{"compound": "rhombohedral zinc selenide ZnSe", "space_group": "#166", "method": "RPA@r²SCAN", "E_f [eV atom⁻¹]": -0.75, "lab value": "ZnSe (F-43m): formation enthalpy = -39.9 kcal/mol"}
{"compound": "triclinic CaGaAlSe₂TeS", "space_group": "#1", "method": "DFT (r2SCAN)", "conduction-band effective mass [m0]": 0.48}
{"compound": "monoclinic VSeS", "space_group": "#6", "method": "r²SCAN+D3(BJ)", "average distance from the V site to its 6 nearest neighbors [angstrom]": 2.420}
{"compound": "orthorhombic W₃TaS₆Te₂", "space_group": "#44", "method": "HSE06+D3(BJ)", "E_f [eV atom⁻¹]": -0.85}
{"compound": "B5PBi2Sb2", "space_group": "I-4m2", "method": "N12", "theoretical energy band gap [eV]": 0.00}
{"compound": "Mg2Ge2P3As", "space_group": "Amm2", "system": "P1 order with 50% unlike pairs", "method": "DFT (PBEsol)", "E_f [eV atom⁻¹]": -0.16}
{"compound": "Zr2SiC", "space_group": "P63/mmc", "system": "+1% biaxial strain in the (0001) plane", "method": "MACE-MPA-0 (machine-learned potential)", "mean atomic volume [Å³ per atom]": 16.4}
{"compound": "rhombohedral Ge₅S₂SeTe₂", "space_group": "#166", "method": "BLYP", "theoretical lowest direct bandgap [eV]": 0.346}
{"compound": "KNaPuCl6", "space_group": "Cm", "system": "+2% biaxial strain in the (001) plane", "method": "BEEF-vdW", "net magnetic moment μ [μ_B/atom]": 0.44}
{"compound": "monoclinic lead titanium tin oxide Pb₃Ti₂SnO₉", "space_group": "#8", "system": "-4.5% uniaxial strain along [001], other dimensions held", "method": "DFT (r2SCAN)", "hole effective mass mh* harmonically averaged over directions [m0]": 0.579, "strain energy per atom [meV/atom]": 24.18, "uniaxial tensile stress (negative in compression) [GPa]": -13.40}
{"compound": "Rh4NiMn5", "space_group": "P3m1", "method": "DFT (PBEsol)", "E_f [eV atom⁻¹]": -0.03}
{"compound": "orthorhombic Ta-Nb compound Ta₅Nb₄", "space_group": "#69", "system": "-2.25% uniaxial strain along [010]", "method": "DFT (LDA)", "near-Fermi-level density of states (DOS, window half-width ≈ 0.2 eV) [states/eV per atom]": 1.437}